Calculated properties

zinc-blende InP, O_P, charge 0, spin 1/2, about Td symmetry, nucleus: P with 4 In at 2.56 Å, 7.23 Å from the atom with the most spin, mean of 12 alike, the lower in isotropic coupling's size of 2 such | DD-PBE0 on HSE06 geometries (remark: the isotropic part lacks core polarization) | isotropic ³¹P hyperfine coupling a 3.55 MHz | axial ³¹P hyperfine coupling b (A∥ = a + 2b) 0.34 MHz
zinc-blende GaP, Va_P, charge 0, spin 1/2, about Cs symmetry, nucleus: P with 4 Ga at 2.35 to 2.37 Å, 2.35 Å from the atom with the most spin, mean of 2 alike | HSE06 hybrid DFT (remark: this charge is never the stable one; the isotropic part lacks core polarization) | isotropic ³¹P hyperfine coupling a 78.2 MHz | axial ³¹P hyperfine coupling b (A∥ = a + 2b) 12.1 MHz